Crystal  Symmetry  Case  Theory  Remark  Result  measured
α-BiFeO3  -  Sn_Bi center, 1 in 6  DFT-PBE  doubtful  total spin moment m_s of the cell 0.016 μB; largest single-site spin moment (m_max) 3.514 μB  -
α-PbO  P4/nmm  -  RPBE  -  calculated energy band gap 1.31 eV  band gap 1.9 eV (tetragonal, indirect)